We ran transition-state theory on r2SCAN+rVV10 on the reaction BuSH → SBu* + H* (by S-H scission; BuSH = butanethiol) on Cu₂O(100) with 5.6×10¹⁴ cm⁻² bridging OH (copper native oxide model) (1.43 nm² supercell, gas pressure 10 Pa) (remark: this method missed its lab check on sticking probabilities; the product can fall back, so it assumes a further step that takes 1 s; with estimated vibrations) and found that its log10 of the net turnover frequency in s⁻¹ at 150 °C, neglecting competing reactions is 1.8, its log10 of the net turnover frequency in s⁻¹ at 250 °C, neglecting competing reactions is 1.3, its log10 of the net turnover frequency in s⁻¹ at 350 °C, neglecting competing reactions is 0.4 and its log10 of the net turnover frequency in s⁻¹ at 450 °C, neglecting competing reactions is -1.4.
We ran ωB97X-D3(BJ) on gaseous Et2S⁺ (doublet, cation of: diethyl sulfide) and found that its r_min(C–H bond) is 1.099 Å, its length of the longest C–H bond is 1.106 Å, its bonded C–C distance is 1.524 Å and its d(C-S) is 1.781 Å.
We ran LDA on monoclinic (P21/c) HfO2 with La on 12.5% of the cation sites and compensating vacancies on 3.12% of the O sites (clamped to the polar phase's (001) plane at -2% biaxial strain, in its own lowest orientation, one quasi-random Hf28La4O62 cell) (remark: not checked against measurements) and found that its average clamped static dielectric constant is 18.6, its clamped out-of-plane static dielectric constant with the long axis normal to the film and the 2-fold axis in-plane is 16.5, its mean high-frequency relative permittivity is 4.96, its minimum principal value of the static relative permittivity tensor at fixed strain is 16.5, its middle principal static relative permittivity at fixed strain is 18.5 and its highest principal static k value at fixed strain is 20.8.
When the reaction B-O + HCl → B-Cl + H-O of one molecule with one B-O bond in BPSG with an atomic ratio B:P:Si = 3:2:14 (modeled as Si₂₈B₆P₄O₇₅) (in the product formed at one bond taken as typical, 1.36 Å long, attacked B 3-fold coordinated by O, leaving O attached to 1 B and 1 Si at 137° from the bond) is calculated with r2SCAN+rVV10 (remark: the glass is a bond-switching model; the attacked bond doesn't fully break), the distance of the departing oxygen atom from the attacked boron atom is 1.57 Å, the B–Cl distance (attacked atom to the molecule's Cl) is 1.94 Å, the d(Cl_molecule–H_transferred) is 2.71 Å and the internuclear distance r from the migrating H to the leaving-group O is 1.03 Å.
We ran ωB97M-V/SMD//B3LYP-D4 with no outer waters on [Pb(NH₃)₄(H₂O)]²⁺ in aqueous solution (roughly square pyramidal, singlet) and found that its q_IAO(Pb) is 1.18 e, its IAO group charge q(NH₃), mean per ammine ligand is 0.19 e, its q_IAO(H2O ligand) is 0.07 e and its highest IAO charge on any H atom is 0.417 e.
We ran DD-r2SCAN on Te on O's site in monoclinic HfO2 (P21/c) (on the O site with 4 Hf neighbours at a mean 2.20 Å, net spin 0 μB at charge +4 and 1 μB at charge +3) (remark: it has rearranged away from the named sites; one charge is never the lowest (negative U); an unsure charge correction; the host also self-traps holes; such barriers missed their lab check, and real ones can be far lower) and found that its ΔEb for hole capture, q = +3 (classical, from potential energy curves along the configuration coordinate) is 0.53 eV and its Marcus barrier for valence-band hole capture by the +3 charge state is 0.48 eV.
When CLuRh₃ (Pm-3m) (relaxed using the r2SCAN functional) is calculated with r2SCAN + SOC, the ρ₀λ figure of merit in the constant-mean-free-path approximation is 116 ×10⁻¹⁶ Ω m².
We ran ωB97M-V//ωB97X-D3(BJ) on gaseous MoO2 and found that its spin multiplicity of the ground state is 3.
We ran r2SCAN on nitrogen substituting for oxygen in amorphous gallium zinc oxide with Ga:Zn = 5:1 (at an O site with original Ga–O bond lengths of 1.85, 1.85 and 1.89 Å, EF at the CBM, referenced to ½N₂ and ½O₂) (remark: a learned potential made the glass; not checked against measurements, and a related check on crystals missed; a single hole may be bound too weakly; one site in one model) and found that its energy required to form the defect in charge state 0 is 4.66 eV.
When the gas-phase oxygen transfer Ru(PhEt) + N2O → RuO(PhEt) + N2 (PhEt: ethylbenzene) is calculated with transition-state theory with Eckart tunneling on r2SCAN-D4//ωB97X-D3(BJ) (ωB97X-V for some structures) (remark: the same calculation in ωB97M-V missed its lab check on rates; a lower saddle may exist; needs a change of spin, so may be far slower; overstated, as the saddle lies below the reactants), the log10 k (k in cm³ molecule⁻¹ s⁻¹, 100 °C, triplet path, high-pressure limit) is -9.5, the log10 k (k in cm³ molecule⁻¹ s⁻¹, 200 °C, triplet path, high-pressure limit) is -9.9, the log10 k (k in cm³ molecule⁻¹ s⁻¹, 300 °C, triplet path, high-pressure limit) is -10.5 and the log10 k (k in cm³ molecule⁻¹ s⁻¹, 400 °C, triplet path, high-pressure limit) is -11.0.
When one impact of a neutral 25 eV Ar atom on bare W(110) slab (θi = 0° from the normal, aim point 0.1 Å off the center of the widest top-layer gap, impact parameter b = 1.57 Å (top W) and 1.73 Å (top W), T_slab = 0 K, depth = 0 at the topmost host atom, positive downward) is calculated with r2SCAN molecular dynamics (remark: one trajectory, not a mean), the nearest-neighbor distance of the projectile at t = 57.6 fs is 2.06 Å, the nearest-neighbor distance of the projectile at t = 76.3 fs is 2.58 Å, the nearest-neighbor distance of the projectile at t = 90.8 fs is 3.09 Å, the nearest-neighbor distance of the projectile at t = 117.9 fs is 3.98 Å and the nearest-neighbor distance of the projectile at t = 131.3 fs is 4.44 Å.
When the metathesis reaction NiCl₂ + Si₂H₆ → NiHCl + SiH₃SiH₂Cl in the gas phase is calculated with PBE0-D3(BJ)//ωB97X-D3(BJ) (remark: not checked against measurements; the saddle lies below the separated products), the TS enthalpy relative to isolated reactants (triplet surface, T = 298 K) is 23.6 kJ/mol.
When the polar Pca2₁ phase of Hf₀.₅Zr₀.₅O₂ with 6.25 cat.% Sc and compensating vacancies on 1.56% of O sites ((001) film, +2% epitaxial strain, one Hf₁₅Zr₁₅Sc₂O₆₃ SQS supercell) is calculated with LDA (remark: not checked against measurements), the unit-cell edge length a is 5.291 Å, the lattice parameter b is 5.096 Å and the c lattice parameter is 4.960 Å.
We ran scalar-relativistic CCSD(T) on an isolated pair of neutral Al and Cs atoms (lowest electronic state found, relative to the separate atoms) (remark: not checked against measurements) and found that its pair potential V(r) at r = 0.4 Å is 2458.0 eV, its pair potential V(r) at r = 0.8 Å is 308.0 eV, its pair potential V(r) at r = 0.9 Å is 202.3 eV, its pair potential V(r) at r = 1 Å is 139.4 eV, its pair potential V(r) at r = 1.1 Å is 99.10 eV and its pair potential V(r) at r = 1.2 Å is 71.49 eV.
When NiPZr₂ (P2₁/m) (at the r2SCAN equilibrium geometry, lattice constants ordered b < a < c) is calculated with r2SCAN, the average carrier speed at the Fermi level is 3.55 ×10⁵ m/s.
When the polar Pca2₁ phase of ZrO₂ with 3.12 cat.% Ca and compensating vacancies on 1.56% of O sites ((001)-oriented film at +1% biaxial strain, single Zr₃₁CaO₆₃ special quasirandom structure, lowest unconstrained polarization-switching path found for 32 formula units) is calculated with r2SCAN+rVV10 (remark: not checked against measurements), the ΔEsw (switching barrier) is 27.7 meV per formula unit.
When CaF₂ (Fm-3m) (C1 (fluorite) structure, fully relaxed tensile deformation in the [110] direction) is calculated with PBEsol (remark: not checked against measurements; in r2SCAN an instability sets in before the peak), the engineering strain at the peak of the tensile stress–strain curve is 25 %.
We ran DLPNO-CCSD(T)/CBS//B3LYP-D4 plus ωB97M-V/SMD solvation on the oxidative attack of aqueous HO₂⁻ on the Ge–Si bond of the GeH₂(SiH₃)–SiH₃ cluster model of SiGe (extra explicit H2O: 2, etchant: 1 mol/L, reaction type: multistep oxidation) (remark: this method missed its lab check) and found that its ΔG(separated reactants → reactant complex) at 25 °C is 31.3 kJ/mol, its relative Gibbs energy of the intermediate (bond unbroken, 25 °C, separated reactants = 0) is 17.2 kJ/mol, its Gibbs energy of the second transition state relative to the separated reactants (Ge-O forms, Ge-Si breaks and O-O breaks, 25 °C) is 39.7 kJ/mol and its free energy of the product complex with respect to the isolated reactants at 25 °C is -416.9 kJ/mol.
We ran LAK on r2SCAN geometries on an O atom (bonded to 1 Ga and 2 Zn; 3.61 Å from the defect) at an O vacancy (charge +2; the missing O was bonded to 2 In and 1 Ga; nearest metals In at 2.1 Å, In at 2.5 Å, Ga at 2.6 Å, Ga at 3.2 Å and Zn at 3.6 Å) in amorphous InGaZnO4 of low density (5.53 g/cm³) (remark: such values missed their lab check; a learned potential made the glass; includes a lasting rearrangement of the glass) and found that its ¹⁷O quadrupolar coupling constant C_Q is 5.14 MHz.
We ran r2SCAN on sodium- and gallium-codoped wurtzite ZnO, with 25% and 25% of cation sites occupied, respectively (fully relaxed, single Zn₂₄Na₁₂Ga₁₂O₄₈ SQS) (remark: not checked against measurements; the gap is narrow, which makes responses unsure) and found that its static relative permittivity εr normal to c at constant strain is 9.09 and its static dielectric tensor component ε33 at fixed strain is 9.29.
We ran rev-vdW-DF2 on star-C4 adsorbed on Al-terminated γ-TiAl(110) (star-C4: three bare carbon atoms around a fourth) (remark: this method missed its lab check) and found that its ΔEf [CH₄(g)/H₂(g) reference] is 5.28 eV.
We ran B3LYP-D4/C-PCM with 12 explicit outer waters on aqueous [SnF(H2O)5]³⁺ (octahedral, singlet) and found that its mean Sn–F bond distance is 1.974 Å, its mean bond length ⟨Sn–Ow⟩ is 2.090 Å, its number of solute–H···OH₂ hydrogen bonds to the outer waters is 10 and its H-bond count with outer waters (solute as acceptor) is 0.00.
We ran HSE06 on r2SCAN+rVV10 geometries on polar orthorhombic (Pca21) HfO2 with Be on 9.38% of the cation sites and compensating vacancies on 4.69% of the O sites (stress-free, one quasi-random Hf29Be3O61 cell, lowest unconstrained path found for polarization reversal in 32 formula units) (remark: not checked against measurements; the polar phase is strongly distorted; a more distorted form of the stress-free polar phase is lower) and found that its ΔEsw (switching barrier) is 40.2 meV per formula unit.
We ran r2SCAN on AlRu (Pm-3m) (tensile axis ∥ [221], all other σij = 0) (remark: run without spin, though a magnetic state lies lower at the highest stress) and found that its lateral strain ε_lat normal to the plane containing the load axis and [1-10] at 1% longitudinal tensile strain is -0.3 %, its lateral strain ε_lat normal to the plane containing the load axis and [1-10] at 2.5% longitudinal tensile strain is -0.8 %, its lateral strain ε_lat normal to the plane containing the load axis and [1-10] at 5% longitudinal tensile strain is -1.6 %, its lateral strain ε_lat normal to the plane containing the load axis and [1-10] at 7.5% longitudinal tensile strain is -2.3 %, its lateral strain ε_lat normal to the plane containing the load axis and [1-10] at 10% longitudinal tensile strain is -2.9 % and its lateral strain ε_lat normal to the plane containing the load axis and [1-10] at 12.5% longitudinal tensile strain is -3.5 %.
We ran HSE06 on r2SCAN+rVV10 geometries on a freestanding (-111)-oriented monoclinic Hf₀.₅Zr₀.₅O₂ (P21/c) thin film with a thickness of 3 cation layers (hafnium and zirconium occupying alternate planes, 4 H₂O added to each face of the 44 Å² cell) (remark: the same calculation in r2SCAN+rVV10 missed its lab check) and found that its E_surf (mean of both faces, relative to the crystal and free H2O at 0 K) is -0.31 J/m^2 and its energy of adsorption on the initially bare film, per H₂O (negative when energetically favoured) is -0.954 eV.
When the surface reaction CH₃CH(CH₃)NC(CH₃)(O)NCH(CH₃)CH₃_ads → CH₃CH(CH₃)NC(CH₃)(O)NC(CH₃)CH₃_ads + H_ads on single-crystal Co(0001) is calculated with rev-vdW-DF2 (remark: not checked against measurements), the ΔE_rxn (species adsorbed separately) is -0.26 eV.
When the reaction O-H* + GaMe3 → O-GaMe2* + CH4 (first ligand exchange) on amorphous SiO2 with 4.1 OH per nm² (1.45 nm² cell) is calculated with transition-state theory on rev-vdW-DF2//r2SCAN+rVV10 (remark: r2SCAN+rVV10 missed its lab check on barriers; one patch of a glass that a learned potential made), the decadic logarithm of the unimolecular rate constant (s⁻¹) for reaction of the adsorbed complex at 400 °C is 11.4.
When an isolated pair of neutral Mn and Ni atoms (lowest electronic state found, relative to the separate atoms) is calculated with scalar-relativistic MP2 (remark: not checked against measurements), the pair potential V(r) at r = 0.7 Å is 320.7 eV, the pair potential V(r) at r = 0.8 Å is 185.8 eV, the pair potential V(r) at r = 0.9 Å is 108.9 eV, the pair potential V(r) at r = 1 Å is 62.86 eV, the pair potential V(r) at r = 1.5 Å is 4.154 eV and the pair potential V(r) at r = 2 Å is -0.529 eV.
When interstitial F diffusion in anatase O₂Ti (path: the lowest for long-range travel within one plane, charge +1) is calculated with r2SCAN (remark: a rival form or path lies close; not checked against measurements), the volume of migration, defined as +∂Em/∂p is 0.6 Å^3, the dE_m/dε for in-plane biaxial strain, (001) plane (ε > 0 in tension) is -41 meV/%, the lowest (signed) strain coefficient of the migration energy among orientations, under uniaxial tension along [100] is -28 meV/% and the maximum strain derivative of the migration barrier over orientations, uniaxial stress along [100] (tensile strain positive) is -5 meV/%.
We ran r2SCAN + T-matrix and Boltzmann transport on Ca incorporated on the Zn sublattice in wurtzite OZn (P6₃mc) (neutral defect, directionally averaged) (remark: this method missed its lab check) and found that its defect density required to reduce the lattice thermal conductivity by 10% at room temperature is 3.2e+19 per cm³ and its defect density required to reduce the lattice thermal conductivity by 50% at room temperature is 5.7e+20 per cm³.
We ran HSE06 on Hf incorporated on the Si sublattice in beta-N₄Si₃ (P6₃/m) (overall spin moment 0 μB when the defect charge is 0, 1 μB when it is -1) (remark: such energies were too low in their lab check) and found that its vertical emission energy for radiative electron capture at charge state 0 is 0.20 eV, its vertical optical transition energy for electron ionization at q = -1 is 2.13 eV, its vertical transition energy for radiative hole capture, initial charge state -1 is 3.64 eV and its vertical photoionization energy for hole emission from charge state 0 is 5.57 eV.
We ran r2SCAN+rVV10 on a shorted capacitor of polar (Pca21) Hf0.5Zr0.5O2 (001) between Mo(110) electrodes (8 cation planes thick, ordered alloy, bcc Mo strained to fit the film, abrupt single-domain model, polarization counted from cubic fluorite, with Nb in place of all the outermost cations and 1/2 O added for each outermost cation at its top interface, at the top electrode) (remark: this method missed its lab check; includes any change in the interface's bonding) and found that its n-type SBH difference between polarization states (away from minus toward the electrode) is 0.43 eV, its n-type Schottky barrier shift for P away from the electrode relative to P toward it, rescaled to a thick ferroelectric layer is 0.46 eV and its effective screening length of the electrodes is 0.038 Å.